{"compound": "Ag1 Ni2 Te3", "space_group": "P-3m1", "method": "PBEsol+DMFT", "largest lasting magnetic moment of any d shell in the paramagnetic regime [Bohr magnetons]": 0.057, "maximum instantaneous local moment of a d shell [Bohr magnetons]": 1.012}
{"compound": "As2 Hf1 Mn1", "space_group": "P-3m1", "method": "PBEsol+DMFT", "largest lasting magnetic moment of any d shell in the paramagnetic regime [Bohr magnetons]": 3.704, "maximum instantaneous local moment of a d shell [Bohr magnetons]": 3.837}
{"compound": "F2 Ru1 Y2", "space_group": "I4/mmm", "method": "PBEsol+DMFT", "largest lasting magnetic moment of any d shell in the paramagnetic regime [Bohr magnetons]": 0.057, "maximum instantaneous local moment of a d shell [Bohr magnetons]": 1.388, "m*/m_band": 1.030}
{"compound": "Hf1 Nb1 O4", "space_group": "P-421m", "method": "PBEsol+DMFT", "largest lasting magnetic moment of any d shell in the paramagnetic regime [Bohr magnetons]": 0.661, "maximum instantaneous local moment of a d shell [Bohr magnetons]": 1.488}
{"compound": "D03 Mn3Si", "system": "Cu_Mn center (next to 8 Mn), 1 out of 24", "method": "PBEsol+DMFT", "largest lasting magnetic moment of any d shell in the paramagnetic regime [Bohr magnetons]": 2.927, "maximum instantaneous local moment of a d shell [Bohr magnetons]": 3.232}
{"compound": "Cr1 Mo1 N5 W3", "space_group": "P3m1", "method": "PBEsol+DMFT", "largest lasting magnetic moment of any d shell in the paramagnetic regime [Bohr magnetons]": 1.472, "maximum instantaneous local moment of a d shell [Bohr magnetons]": 2.410}
{"compound": "O4 Ti1 V1", "space_group": "P212121", "method": "PBEsol+DMFT", "largest lasting magnetic moment of any d shell in the paramagnetic regime [Bohr magnetons]": 0.963, "maximum instantaneous local moment of a d shell [Bohr magnetons]": 1.558}
{"compound": "Ba1 Nb7 O9", "space_group": "P4/mmm", "system": "Ga_Nb center (site 3 of 3), 1 out of 14", "method": "PBEsol+DMFT", "largest lasting magnetic moment of any d shell in the paramagnetic regime [Bohr magnetons]": 0.115, "maximum instantaneous local moment of a d shell [Bohr magnetons]": 1.580}
{"compound": "Cu5 O8 Zn1", "space_group": "F-43m", "system": "O_i[0] center, periodic cell with 28 atoms", "method": "PBEsol+DMFT", "largest lasting magnetic moment of any d shell in the paramagnetic regime [Bohr magnetons]": 1.471, "maximum instantaneous local moment of a d shell [Bohr magnetons]": 1.640}
{"compound": "Ni7Ge", "space_group": "P-6m2", "method": "PBEsol+DMFT", "largest lasting magnetic moment of any d shell in the paramagnetic regime [Bohr magnetons]": 0.306, "maximum instantaneous local moment of a d shell [Bohr magnetons]": 1.038}
{"compound": "(001)-oriented Pt1 V2 surface", "space_group": "I4/mmm", "system": "film thickness 11.8 Å", "method": "PBEsol+DMFT", "largest lasting magnetic moment of any d shell in the paramagnetic regime [Bohr magnetons]": 1.253, "maximum instantaneous local moment of a d shell [Bohr magnetons]": 2.351, "m*/m_band": 1.811}
{"compound": "VRhNiZn", "space_group": "P4mm", "system": "(110) surface, 7.7 Å film", "method": "PBEsol+DMFT", "largest lasting magnetic moment of any d shell in the paramagnetic regime [Bohr magnetons]": 0.407, "maximum instantaneous local moment of a d shell [Bohr magnetons]": 1.948, "m*/m_band": 1.347}